First-principles data

compound	symmetry	system	method	remark	CBM effective mass [mₑ]
Li6SbBi	R-3m	+1% biaxial strain in the (0001) plane	DFT (PBE)	-	0.33
BaHgF4	R-3m	-	DFT (PBEsol)	-	0.57
LaScB2O6	R-3	[11-20] axis strained uniaxially by +1.5%	DFT (r2SCAN)	doubtful	3.31
Mg2CdZnO4	R3m	-	WC	-	0.25
GeSiO4	P21	2 GPa	DFT (LDA)	-	0.52
Pb2TiSnO6	P4/mmm	-	DFT (LDA)	doubtful	0.70
AlBN2	R3m	[0001] axis strained uniaxially by +1%	SCAN	-	0.42
BaCaTi2O6	Amm2	on the lattice of BaSrTi2O6	DFT (PBEsol)	-	0.70